First-principles data

Within DFT-r2SCAN, a (10-11)-oriented surface of rhombohedral Cu7Au6 (space group R-3m) (4.2 Å slab) is found to have a mean distance to the nearest neighbour of 2.529 Å, a distance between the film's outermost nuclei of 3.250 Å and a shortest distance between two atoms of 2.424 Å. Within DFT-r2SCAN, a (11-20)-oriented surface of trigonal Nb10Ge7 (space group P-31m) (7.8 Å slab) is found to have a mean distance to the nearest neighbour of 2.614 Å, a distance between the film's outermost nuclei of 6.953 Å and a shortest distance between two atoms of 2.540 Å.